Formula, Theory, Remark, "ΔE_f (vs. CH4(g), NH3(g), H2(g)) [eV]"
CHNH on Ru(10-15), r²SCAN+rVV10//rev-vdW-DF2, the same calculation in rev-vdW-DF2 missed its lab check, 0.32